First-principles data

formula	space group	theory	remark	result
tetragonal Ba2OPo	P4/nmm	DFT (LDA)	-	directionally averaged hole effective mass (harmonic mean) 0.536 m_e; modulus of rigidity (Hill average) 18.13 GPa; isotropic Young's modulus in the Voigt–Reuss–Hill (VRH) scheme 48.02 GPa; stiffness matrix element C11 72.85 GPa; stiffness matrix element C12 54.25 GPa
Ga5Al3P8	R3m	r²SCAN+rVV10	-	directionally averaged hole effective mass (harmonic mean) 0.326 m_e
trigonal SrHfP2O8	P-3	vdW-DF3-opt1	doubtful: this method may have relaxed the cell to another structure than the given one	directionally averaged hole effective mass (harmonic mean) 2.207 m_e
In2Ga2AlP5	Imm2	DFT-r2SCAN	-	directionally averaged hole effective mass (harmonic mean) 0.252 m_e; maximum phonon frequency at Γ (simulation cell) 428.2 cm^-1; mixing energy relative to Ga4AlP5 and In4AlP5 in the Imm2 structure 10.83 meV per atom
tetragonal CsCdTlF4 (cesium cadmium thallium fluoride)	I4mm	AK13	doubtful	directionally averaged hole effective mass (harmonic mean) 3.142 m_e
tetragonal AuAlS2 (gold aluminum sulfide)	P4_2/m	DFT (LDA)	-	directionally averaged hole effective mass (harmonic mean) 0.576 m_e
orthorhombic Sc3InY2N6 (scandium indium yttrium nitride)	Pmmm	DFT-r2SCAN	-	directionally averaged hole effective mass (harmonic mean) 0.434 m_e
trigonal KLiPdF6 (potassium lithium palladium fluoride)	P312	DFT-PBEsol	doubtful	directionally averaged hole effective mass (harmonic mean) 6.631 m_e
Na3ClF2	P-3m1	DFT (LDA)	doubtful	directionally averaged hole effective mass (harmonic mean) 1.035 m_e
monoclinic Bi4Se4Br3Cl	Cm	r²SCAN+D3(BJ)	-	directionally averaged hole effective mass (harmonic mean) 1.004 m_e
tetragonal B2CS	I-42d	DFT-PBEsol	-	directionally averaged hole effective mass (harmonic mean) 0.335 m_e; modulus of rigidity (Hill average) 218.0 GPa; isotropic Young's modulus in the Voigt–Reuss–Hill (VRH) scheme 492.7 GPa; stiffness matrix element C11 461.4 GPa; stiffness matrix element C12 83.54 GPa
Cs2AuI	R3m	SCAN+rVV10	-	directionally averaged hole effective mass (harmonic mean) 0.882 m_e
trigonal K2Ta2SeS3	P3m1	DFT-r2SCAN	-	directionally averaged hole effective mass (harmonic mean) 0.481 m_e
KNaLi2Be4P4	C2/m	r²SCAN+rVV10	-	directionally averaged hole effective mass (harmonic mean) 0.432 m_e; mixing energy relative to NaLiBe2P2 and KLiBe2P2 in the P-3m1 structure 13.04 meV per atom
SbAsOS2	Cmc21	HSE06+D3(BJ)	-	directionally averaged hole effective mass (harmonic mean) 0.638 m_e; maximum phonon frequency at Γ (simulation cell) 738.8 cm^-1
trigonal BaTa2S6 (barium tantalum sulfide)	P-31m	DFT-r2SCAN	-	directionally averaged hole effective mass (harmonic mean) 0.675 m_e
triclinic Cs4TlI3Cl2	P1	TASK	doubtful	directionally averaged hole effective mass (harmonic mean) 7.330 m_e
trigonal RbNaTeCl6	P312	DFT-r2SCAN	doubtful: two programs disagree under PBEsol	directionally averaged hole effective mass (harmonic mean) 5.339 m_e
trigonal NaInTe2 (sodium indium telluride)	P-3m1	DFT-PBEsol	-	directionally averaged hole effective mass (harmonic mean) 0.375 m_e; modulus of rigidity (Hill average) 15.01 GPa; isotropic Young's modulus in the Voigt–Reuss–Hill (VRH) scheme 38.94 GPa; stiffness matrix element C11 61.57 GPa; stiffness matrix element C12 27.55 GPa
LuTaN2O	Pmc21	HLE17	-	directionally averaged hole effective mass (harmonic mean) 0.739 m_e
rhombohedral ZnSnSe3 (zinc tin selenide)	R-3	DFT (LDA)	doubtful: the gap is so narrow that the bands may be inverted	directionally averaged hole effective mass (harmonic mean) 0.356 m_e
LaLu3O4F4	Imm2	DFT-r2SCAN	doubtful	directionally averaged hole effective mass (harmonic mean) 3.345 m_e
orthorhombic BaCaCdSb2 (barium calcium cadmium antimonide)	Cmc2_1	DFT-PBEsol	doubtful: the gap is so narrow that the bands may be inverted	directionally averaged hole effective mass (harmonic mean) 0.184 m_e
tetragonal KLiZnTe2 (potassium lithium zinc telluride)	I-4m2	DFT-r2SCAN	doubtful	directionally averaged hole effective mass (harmonic mean) 0.700 m_e